First-principles data

[LAK on r²SCAN geometries] low-density non-crystalline InGaZnO4 (mass density 5.24 g/cm³), Ga atom (neighbours O at 1.87, 1.90, 1.90, 1.94 and 1.98 Å; nearest metal Ga at 2.69 Å; 4.98 Å from the defect) at an O vacancy holding one H (charge 0; as H on metal; the missing O was bonded to 1 In, 1 Ga and 1 Zn; nearest metals Ga at 1.9 Å, Zn at 2.3 Å, In at 2.3 Å, Zn at 2.7 Å and In at 3.2 Å) (remark: a learned potential made the glass; it may ionize in a larger cell; this form is never the stable one in HSE06): atomic s spin population ρs in the PAW sphere = 0.004 electrons, p contribution to the atom's net spin in its projector augmented-wave (PAW) sphere = 0.004 electrons, d-projected spin population within the atomic PAW sphere = 0.001 electrons